Simulation summary

1. amorphous SiO2 surface at a coverage of 4.1 OH per nm², C atom (in a molecule with no bond to the surface; bonded to 3 H and O; one of 3 alike) of intact adsorbed SiPh(OMe)3, surface coverage 0.69 nm⁻²: PBEsol ΔSCF on r2SCAN+rVV10 geometries (remark: not checked against measurements; one small patch, and a learned potential made the glass; the surface is metastable, as it has a lower form) core-level C 1s binding-energy shift (relative to C bonded to 3 H and O in gaseous SiPh(OMe)3) 0.03 eV